Computed values

| compound | space group | system | theory | result |
|---|---|---|---|---|
| CoNi3Ge2Si2 | Amm2 | - | DFT-LDA | density of states within about 0.4 eV of the Fermi level 0.280 states/eV per atom |
| CoAgAl<sub>2</sub> | I-4m2 | Co-site Mn (Mn<sub>Co</sub>), 1 in 9 | SOGGA | density of states within about 0.4 eV of the Fermi level 0.480 states/eV per atom; spin polarisation near the Fermi level -12.84 %; net spin moment of the cell 2.675 μB; largest spin moment on one atom 2.579 μB |
| Zr3SSe4Te | P3m1 | neutral Te-on-Se antisite (site 3 of 4), 36-atom cell | rev-vdW-DF2 | density of states within about 0.4 eV of the Fermi level 0.179 states/eV per atom |
| CaAg<sub>6</sub>In<sub>6</sub> | C2/m | neutral C interstitial defect (C<sub>i</sub>), 26-atom cell | DFT-LDA | density of states within about 0.4 eV of the Fermi level 0.330 states/eV per atom |